- monoclinic GeSi5 [C2/m, #12], uniaxially strained by -1% along [010]: DFT-PBEsol longest Si bond length in the first coordination shell 2.407 Å, mean lateral strain ε_lat 0.215 %
- TaTi3Si4 [Pmmm], +3% uniaxial strain along [100]: DFT-PBEsol longest Si bond length in the first coordination shell 2.863 Å, mean lateral strain ε_lat -1.041 %
- monoclinic ordered Sn0.1Si0.4Ge0.5 [Cm, #8], uniaxially strained by +1.5% along [001]: DFT-PBE longest Si bond length in the first coordination shell 2.463 Å, mean lateral strain ε_lat -0.221 %
- orthorhombic titanium molybdenum silicide TiMoSi4 [Amm2, #38], uniaxially strained by +1.6% along [100]: DFT-PBEsol longest Si bond length in the first coordination shell 2.758 Å, mean lateral strain ε_lat -0.897 %
- orthorhombic PtSi [Pnma], +1.6% uniaxial strain along [001]: DFT-PBE longest Si bond length in the first coordination shell 2.880 Å, mean lateral strain ε_lat -0.539 %
- orthorhombic tridymite (silica) [C222_1, #20], uniaxially strained by +4.5% along [010]: DFT-PBEsol longest Si bond length in the first coordination shell 1.622 Å, mean lateral strain ε_lat -0.881 %
- monoclinic ordered Zr0.25Ti0.75Si [Pm, #6], (001) biaxial strain, ε = +1.5%: DFT-PBEsol longest Si bond length in the first coordination shell 2.846 Å, (001) out-of-plane strain -1.257 %
- orthorhombic ordered Si0.5Ge0.5 [Imm2, #44], (001) biaxial strain, ε = -1%: DFT-PBEsol longest Si bond length in the first coordination shell 2.420 Å, (001) out-of-plane strain 0.733 %
- monoclinic titanium molybdenum platinum silicide Ti2MoPtSi4 [Pm, #6], external pressure of 16 GPa: DFT-PBEsol longest Si bond length in the first coordination shell 2.901 Å, volume strain ε_V -8.743 %
- monoclinic Pt7NiGeSi7 [Pm, #6], uniaxially strained by +2.4% along [010]: DFT-PBE longest Si bond length in the first coordination shell 2.961 Å, mean lateral strain ε_lat -0.846 %
- monoclinic ordered Ge0.75Si0.25 [C2/m, #12], (001) biaxial strain, ε = -1%: DFT-PBEsol longest Si bond length in the first coordination shell 2.417 Å, (001) out-of-plane strain 0.651 %
- GeCSi6 [Cm], -2.4% biaxial strain in the (100) plane: DFT (r2SCAN) longest Si bond length in the first coordination shell 2.411 Å, (100) out-of-plane strain 1.242 %
- orthorhombic ordered Si0.5Sn0.5 [Imm2, #44]: DFT-PBEsol longest Si bond length in the first coordination shell 2.601 Å
- orthorhombic ordered Sn0.5Si1.5GeC [Pmm2, #25]: DFT (r2SCAN) longest Si bond length in the first coordination shell 2.303 Å
- orthorhombic ordered Sn0.5Si0.5O2 [Cmmm, #65], uniaxially strained by -0.5% along [100]: DFT-PBE longest Si bond length in the first coordination shell 1.884 Å, mean lateral strain ε_lat 0.107 %
- monoclinic ordered Ge0.625Si0.375 [Cm, #8], (001) biaxial strain, ε = +3%: DFT (r2SCAN) longest Si bond length in the first coordination shell 2.459 Å, (001) out-of-plane strain -1.661 %
- orthorhombic tungsten titanium silicide WTi3Si4 [Pmm2, #25], uniaxially strained by -1.5% along [001]: DFT (r2SCAN) longest Si bond length in the first coordination shell 3.034 Å, mean lateral strain ε_lat 0.502 %
- monoclinic ordered Ge0.4Si0.6 [Cm, #8], external pressure of 2 GPa: DFT-PBE longest Si bond length in the first coordination shell 2.421 Å, volume strain ε_V -2.408 %
- orthorhombic PbSiGe6 [Amm2, #38], uniaxially strained by -0.8% along [010]: DFT-PBE longest Si bond length in the first coordination shell 2.524 Å, mean lateral strain ε_lat 0.175 %
- monoclinic YScSi2O7 [C2, #5], (100) biaxial strain, ε = -0.8%: DFT-PBEsol longest Si bond length in the first coordination shell 1.658 Å, (100) out-of-plane strain 0.657 %
- orthorhombic palladium nickel silicide PdNiSi2 [Pmn2_1, #31], uniaxially strained by +2.4% along [010]: DFT-PBEsol longest Si bond length in the first coordination shell 2.697 Å, mean lateral strain ε_lat -0.949 %
- orthorhombic titanium vanadium silicide Ti3VSi4 [Pmmm, #47], uniaxially strained by -2.4% along [100]: DFT-PBEsol longest Si bond length in the first coordination shell 2.865 Å, mean lateral strain ε_lat 0.877 %
- orthorhombic ordered PdGe0.5Si0.5 [Pmc2_1, #26]: DFT-PBEsol longest Si bond length in the first coordination shell 2.854 Å
- monoclinic ordered Ge0.375Si0.625 [Cm, #8], uniaxially strained by -1.5% along [100]: DFT-PBEsol longest Si bond length in the first coordination shell 2.382 Å, mean lateral strain ε_lat 0.281 %
- MnP-type nickel monosilicide, (001) biaxial strain, ε = -0.8%: DFT-PBEsol longest Si bond length in the first coordination shell 2.641 Å, (001) out-of-plane strain 0.838 %
- monoclinic silicon diselenide (SiSe2) [C2, #5], (001) biaxial strain, ε = +2%: DFT-PBEsol longest Si bond length in the first coordination shell 2.336 Å, (001) out-of-plane strain -0.874 %
- GeSiN2O [Cm], +3% uniaxial strain along [010]: DFT-PBE longest Si bond length in the first coordination shell 1.758 Å, mean lateral strain ε_lat -0.724 %
- orthorhombic ordered Ge0.25Si0.75 [Pmm2, #25], external pressure of 3 GPa: DFT-PBEsol longest Si bond length in the first coordination shell 2.374 Å, volume strain ε_V -3.132 %
- monoclinic silicon (Si) [C2/m, #12], (001) biaxial strain, ε = -0.8%: DFT-PBEsol longest Si bond length in the first coordination shell 2.401 Å, (001) out-of-plane strain 0.530 %
- orthorhombic ordered Si0.125Ge0.875 [Pmm2, #25]: DFT-PBE longest Si bond length in the first coordination shell 2.457 Å
- orthorhombic hafnium niobium titanium silicide HfNbTi2Si4 [Pmmm, #47]: DFT (r2SCAN) longest Si bond length in the first coordination shell 2.997 Å
- monoclinic zirconium titanium molybdenum silicide Zr2TiMoSi8 [P2, #3], uniaxially strained by -1% along [100]: DFT-PBE longest Si bond length in the first coordination shell 2.951 Å, mean lateral strain ε_lat 0.259 %